r²SCAN+rVV10, for the best-conducting or the mean polarisation predicts that HoMgIn (P-62m) (remark: above a zero of ε1 at 0.29 eV that is too damped to count) has a first plasmon energy Ep (best-conducting or mean polarisation) of 12.37 eV.

Boltzmann equation in PET-OMat, on a structure that the potential relaxed and DFT didn't gives orthorhombic scandium chromite (Ibca) (temperature: 300) a relative weight of the Wigner coherence term in κ_lat at 300 K (BTE with an ML interatomic potential) of 5.20 %, a fractional four-phonon scattering rate Γ4/Γ_tot of heat-carrying phonons at 300 K from the Boltzmann transport equation (BTE) using an ML interatomic potential of 2.3 %, a cutoff MFP giving half of the total lattice thermal conductivity at 300 K by the BTE with a machine-learned force field of 84.3 nm, an a-axis lattice thermal conductivity at 300 K (BTE, machine-learned potential) of 14.64 W/m·K, a κ_lat along the b axis at 300 K from the phonon Boltzmann equation with a machine-learned potential of 17.24 W/m·K and a lattice thermal conductivity κL in the c direction at 300 K from the phonon BTE with a machine learning interatomic potential of 15.64 W/m·K.

G0W0 with spin-orbit coupling predicts that tetragonal silver orthosilicate (P4_2/n) has a calculated band-gap energy of 2.01 eV.

r²SCAN+rVV10 predicts that the (010) facet of monoclinic Na3HgBi (P2_1/m) has a surface formation energy of 0.45 J m-2.

r²SCAN predicts that MgHgSe2 (Pmn21) has a compression modulus of 49 GPa.

HSE06 gives monoclinic Zn3SeS2 (Cc) a lattice thermal conductivity κa at 300 K (Boltzmann transport, HSE06 hybrid functional) of 18.66 W/m·K, a BTE-calculated LTC along the b axis at 300 K using HSE06 of 16.46 W/m·K, a κL along c at 300 K (HSE06, phonon BTE) of 18.73 W/m·K, a cutoff MFP giving half of the total lattice thermal conductivity at 300 K by the BTE with the HSE06 hybrid functional of 225.8 nm, a Tr(κL)/3 of the isotope-pure crystal at 300 K from the phonon Boltzmann equation with HSE06 of 18.71 W/m·K and a HSE06-BTE ratio of four-phonon to total scattering for heat-conducting modes at T = 300 K of 13.7 %.

an optimally tuned hybrid (PBE-based) gives orthorhombic Ba5Ga6O14 (Cmc2_1) a tuned short-range exact-exchange mixing parameter of 26.5 % and a Wannier function spread (tuning orbital) of 1.38 Å².

anisotropic Eliashberg theory in r²SCAN predicts that monoclinic Sc5AsSe5 (C2/m) has a r2SCAN superconducting critical temperature from the anisotropic Eliashberg equations with any spin–orbit coupling (SOC) correction applied of 0.0 K.

r²SCAN predicts that monoclinic LiMn3O6 (Cm) has a magnetization M of 0.00 μB per atom.

r²SCAN gives orthorhombic magnesium germanium nitride (Pna2_1) an optical dielectric constant of 4.64, a frequency of the softest optical mode at the Brillouin-zone center of 167 cm⁻¹, a max. Gamma-point phonon frequency (incl. LO/TO splitting) of 834 cm⁻¹ and an average frequency of the IR-active modes of 541 cm⁻¹.

DD-r²SCANH with spin-orbit coupling gives pseudobrookite Ga2TiO5 a DD-r2SCANH minimum direct gap minus fundamental gap of 0.09 eV.

r²SCAN gives the (100) facet of tetragonal sodium metatantalate a surface formation energy of 1.21 J m-2.